Compound & Case & Theory & Remark & Shortest distance from the molecule's C to the surface's W [Å] & Shortest distance from the molecule's O to the surface's W [Å] & Precursor Mo height above the top non-hydrogen atom of the undisturbed layer [Å] & net Bader charge of the adsorbed molecule [e] \\
\hline
bare (110) face of tungsten & Mo(CO)6 adsorbed on a full inhibitor layer of trichloro(propyl)silane (bound by Si(nPr)Cl3 → SiC3H7* + 3 Cl*; 1.3 per nm²), less one molecule per cell,, lateral cell area: 1.48 nm² & r²SCAN+rVV10 & the adsorbed molecule has taken so much charge that it has all but reacted & 2.01 & 2.00 & -1.9 & -3.66 \\